{"formula": "W(110) (clean surface)", "case": "surface W atom (bonded to 10 W, and to S of the adsorbate; level with the adsorbate-free surface's top heavy atom; one of 2 alike) beside intact adsorbed BuSH, areal coverage of 0.88 per square nanometer", "xc": "r2SCAN ΔSCF on r2SCAN+rVV10 geometries", "remark": "its lab check passed, but had no case like this; at best metastable, as a reacted form is lower", "W 4f7/2 BE (vs. EF, one-point calibration to experiment) [eV]": 31.16, "tungsten 4f7/2 core-electron binding energy shift (ΔCEBE) from the same level in the substrate [eV]": -0.23, "W 4f7/2 CLS in the initial-state approximation, relative to the substrate peak [eV]": -0.10, "core-hole screening contribution to the W 4f7/2 BE shift relative to the substrate signal [eV]": -0.13}